Simulation summary

largely disordered CaCr on amorphous ZrO2 with 2 O/nm² between them was studied in r2SCAN with HSE06 band edges (remark: a learned potential made the glass; doubtful), where its hole barrier equals 4.406 eV.